DFT results

(101)-oriented alpha-cristobalite SiO2 with 4.9 Q3 Si-OH surface sites per nm², band of the Si-O stretch of O bonded to Hf and Si (mixed with the Hf-O stretch of O bonded to Hf and Si; one mode per cell) at the reacting site before the step O-HfI3* + NH3 → O-HfI2(NH2)* + HI (earlier: HfI4 binds at O-H and loses I as HI), 1.6 nm² cell | r2SCAN+rVV10 (remark: not checked against measurements) | I_IR per cell (E ⊥ surface): 420 km/mol
β-Si3N4(0001) with 6.0 NH2/nm² and 6.0 NH/nm², band of the antisymmetric N-H stretch of weakly hydrogen-bonded NH2 bonded to Si (5 modes per cell) at the reacting site before the step Ru(dmbd)(CO)3 → Ru(dmbd)(CO)2* + CO (dmbd = 2,3-dimethylbutadiene), 1.5 nm² cell | r2SCAN+rVV10 (remark: not checked against measurements) | I_IR per cell (E ⊥ surface): 19 km/mol
bare Ru(0001), band of the umbrella of CH3 bonded to In (2 modes per cell) at the reacting site after the step InMe3 → InMe2* + Me*, 1.0 nm² cell | r2SCAN+rVV10 (remark: not checked against measurements; the product may have lower forms) | I_IR per cell (E ⊥ surface): 14 km/mol
H-terminated Si(100)-(2×1) (one H per dimer atom), band of the Si-H stretch of SiH bonded to three Si (5 modes per cell) at the reacting site before the step Si-H* + Hf(MeCp)2Me(OMe) → Si-Hf(MeCp)2(OMe)* + CH4, 1.2 nm² cell | DFT-PBEsol (remark: not checked against measurements; rough, from few k-points) | per-cell infrared absorption intensity summed over x and y in the surface plane: 93 km/mol